DFT results

α-WC; DFT-HSE06; electronic density of states near the Fermi level (within about 0.2 eV): 0.083 states/eV per atom
MnP-type WP; DFT-r2SCAN; electronic density of states near the Fermi level (within about 0.2 eV): 0.367 states/eV per atom
Ba2Cu4Sn3Bi (P-4m2), +2% biaxial strain in the (100) plane; OFR2 (remark: doubtful); electronic density of states near the Fermi level (within about 0.2 eV): 0.540 states/eV per atom
WSi4C5 (#156); DFT-PBEsol; electronic density of states near the Fermi level (within about 0.2 eV): 0.176 states/eV per atom
Ni2SrP2 (#139), biaxial ε∥ = -1.2%, (110) plane; rMS-RPBEl; electronic density of states near the Fermi level (within about 0.2 eV): 0.597 states/eV per atom; strain energy Es: 1.682 meV per atom; direction-averaged in-plane stress σip (positive for tension): -1.171 GPa
PdTa3 (#223); r2SCAN+rVV10; electronic density of states near the Fermi level (within about 0.2 eV): 0.991 states/eV per atom
Ni5Ir (#12); DFT-r2SCAN; electronic density of states near the Fermi level (within about 0.2 eV): 1.139 states/eV per atom; spin polarization near the Fermi level: -66.27 %; maximum site-projected spin moment: 0.862 μ_B
VTi2SSe5 (#156), same cell size and shape as Hf2VSSe5; TM; electronic density of states near the Fermi level (within about 0.2 eV): 0.404 states/eV per atom; spin polarization near the Fermi level: 57.41 %; maximum site-projected spin moment: 1.338 μ_B
TaSi2C3 (P3m1), on the lattice of GeSi2C3; DFT (LDA); electronic density of states near the Fermi level (within about 0.2 eV): 0.401 states/eV per atom
Heusler SnNi2Zr; DFT-r2SCAN; electronic density of states near the Fermi level (within about 0.2 eV): 0.543 states/eV per atom; average Fermi velocity: 3.868 10⁵ m/s
CuSiS2Se (#12), +3.6% biaxial strain parallel to (001), zero out-of-plane strain; EV93; electronic density of states near the Fermi level (within about 0.2 eV): 0.697 states/eV per atom
La3B2C2N2 (#12), biaxial ε∥ = -0.5%, (100) plane; rMS-RPBEl; electronic density of states near the Fermi level (within about 0.2 eV): 0.220 states/eV per atom